With r²SCAN, we obtain for La3Au2O (C2/c) a field gradient Vzz (O) of 3.58 ×10²¹ V/m², a field gradient's asymmetry (O) of 0.02, a quadrupole coupling size (O) of 2.21 MHz and a highest NQR line (O) of 0.664 MHz.
Calculations on Cu3Rh3S8 (R-3m) with r²SCAN yield a formation energy of -0.46 eV per atom.
Calculations on tetragonal barium tellurate (BaTeO$_4$) (No. 88) with r2SCAN shifted to the HSE06 gap yield an onset of direct absorption at 1 per μm of 4.67 eV, a computed onset above band gap of 0.05 eV, an onset of direct absorption at 10 per μm of 5.15 eV, a direct absorption at 589 nm of 0.00 per μm and an efficiency of an ideal solar cell 0.5 μm thick by direct absorption of 0.0 %.
Calculations on tetragonal ordered Hg$_{0.5}$Cd$_{0.5}$Te (No. 122) with r2SCAN+rVV10 yield a hole mass (in the ab plane) of 0.53 m_e and a hole mass (along c) of 0.53 m_e.
With r2SCAN+U, we obtain for cubic PuYbRa$_2$O$_6$ (No. 225) a mean Bader charge (Ra) of 1.61 e, a mean Bader charge (Yb) of 2.13 e, a mean Bader charge (Pu) of 2.56 e and a mean Bader charge (O) of -1.32 e.
With r2SCAN+U, we obtain for rhombohedral CoMgY$_2$O$_6$ (No. 148) an electron density of states mass of 7.9 m_e, an effective density of conduction states at 300 K of 5.6e+20 per cm³, a distance to the next conduction band of its spin of 0.53 eV, a hole mass of 1.5 m_e, a hole density of states mass of 1.9 m_e and an effective density of valence states at 300 K of 6.5e+19 per cm³.
Calculations on orthorhombic ZnYTe$_2$ (No. 38) with r2SCAN+rVV10 yield a mean Bader charge (Y) of 1.75 e, a mean Bader charge (Zn) of 0.24 e and a mean Bader charge (Te) of -0.99 e.
With r²SCAN, we obtain for rhombohedral Cr$_8$MnAg$_3$S$_{16}$ (No. 160) a states at the Fermi level of 0.34 per eV per atom.